[rev-vdW-DF2] MgI (P-3m1): formation enthalpy = -0.65 eV atom⁻¹
[r2SCAN+rVV10] LiBaHTe (P3m1), (02-21) surface: specific surface energy = 0.63 J/m^2
[r2SCAN] LaScMg2 (Fm-3m): formation enthalpy = -0.07 eV atom⁻¹
[our DFT code (PBE)] Zr3Si5 on Si, 1/3 Al in plane 1, doped to 3 × 10²⁰ cm⁻³: work of separation W_sep = 2.46 J/m^2, EF depth into the slab bands = 0.00 eV, log10 of the n-type specific contact resistivity = -9.34 Ω cm², log10 of the p-type specific contact resistance = -8.54 Ω cm²
[r2SCAN] AgCdSb2O7 (Imma): magnetic moment per atom = 0.00 μB per atom
[r2SCAN] ScPdAu2 (I4/mmm): magnetic moment per atom = 0.00 μB per atom
[r2SCAN+rVV10] Y3Ni4I (P-6m2) (remark: the magnetic order is undecided): maximum on-site magnetic moment = 0.45 μ_B, saturation magnetisation μ_0M_s = 0.00 T, spin polarization ratio at the Fermi energy (absolute value) = 0.0 %, energy by which FM order is favored over the best competing order = -1 meV per magnetic atom
[our DFT code (PBEsol)] AlN: AlN with 5 N added, in charge state +2, structure 1b7bd0: ΔE vs. initial structure = 1.26 eV
[r2SCAN+rVV10] half-Heusler TiNiSn (F-43m), (100)-oriented surface, NSP calculation: specific surface energy = 2.28 J/m^2
[VASP (PBEsol)] aluminum-doped SnO2 with a dopant concentration of 10^15.2 cm⁻³, annealed at 750 °C after growth at 800 °C, an anion share of 1 and a hydrogen partial pressure of 10^−1 bar (remark: hydrogen from H2 or its compound with the anion, whichever gives it the lower chemical potential): Fermi level position at room temperature = 0.265 eV, acceptor ionization energy = 0.147 eV, supersaturation Δμ = -0.663 eV
[our DFT code (r2SCAN)] ZnO grown in a hydrogen ambient (10^−0.5 bar, 1300 °C, anion share 0.9) with Li at a doping level of 10^18.3 cm⁻³ (remark: hydrogen from H2 or its compound with the anion, whichever gives it the lower chemical potential): Fermi level position at room temperature = 0.164 eV, acceptor ionization energy = 0.234 eV, decimal logarithm of the solubility in atoms per cubic centimetre = 21.22, supersaturation Δμ = -1.43 eV
[r2SCAN] ZnGeF6 (R-3): computed Eg = 5.52 eV